compound, system, functional, remark, DOS near E_F (about ±0.2 eV) [states/eV per atom]
intermetallic Zr2ZnIn, "slab model of the (100) surface, ~11 Å thick ({110} of the parent tetragonal lattice), outermost In replaced by Ga", GGA-PBEsol, -, 1.015
ScPtAgIn, "(110) film, about 12 Å thick, with Hg for the outermost Ag", r²SCAN, doubtful, 0.472